Formula	Symmetry	Functional	Result
V$_{2}$PtC	P6$_{3}$/mmc, no. 194	r²SCAN	volume-normalised absorption cross-section of a small spherical particle in water over 400–700 nm 12 μm²/μm³; volume-normalised absorption cross-section of a small spherical particle in water over 700–1350 nm 3.8 μm²/μm³
NiAsS	P2$_{1}$/c, no. 14	r²SCAN	S 3p electron count per atom (filled states) 4.5; centroid of the occupied S 3p PDOS (E$_{F}$ = 0) -4.75 eV
C$_{17}$H$_{17}$NO	P2$_{1}$, no. 4	r2SCAN+rVV10	K/G 2.71; v$_{l}$ 3.79 km/s; transverse sound velocity 1.88 km/s; average sound speed v$_{avg}$ 2.11 km/s; θ$_{D}$ 303 K; minimal lattice thermal conductivity (k$_{min}$) 0.97 W m⁻¹ K⁻¹
SrZnOSe	P6$_{3}$mc, no. 186	r²SCAN	electron effective mass for density of states calculations 0.23 m_0; effective density of states in the conduction band at 300 K 2.7e+18 per cm³; energy distance from the lowest conduction band to the next 0.44 eV; effective mass of a hole (m*$_{h}$) 0.96 m_0; m*$_{DOS}$,h 1.7 m_0; effective valence band density of states (300 K) 5.7e+19 per cm³
RbBa$_{2}$(N$_{3}$)$_{5}$	P2/c, no. 13	r²SCAN	effective electron mass at 4° to the [10−1] direction 1.1 m_0; electron effective mass m$_{e}$* along the b direction 2.0 m_0; m$_{e}$* (24° from a*) 4.0 m_0
K3Sc2NpTe6	C2/m	r2SCAN+rVV10	maximum local spin magnetic moment μ$_{spin}$ within a sphere 3.82 μ_B
Bi$_{2}$MnCl$_{8}$	C2/m, no. 12	HSE06	theoretical E$_{gap}$ 3.5 eV
Zr$_{2}$CoGa$_{2}$	C2/m, no. 12	r²SCAN	Zr 4d partial density of states at the Fermi level per eV per Zr atom 0.82; Co 3d partial density of states at the Fermi level per eV per Co atom 0.74; Ga 4s partial density of states at the Fermi level per eV per Ga atom 0.019; Ga 4p partial density of states at the Fermi level per eV per Ga atom 0.22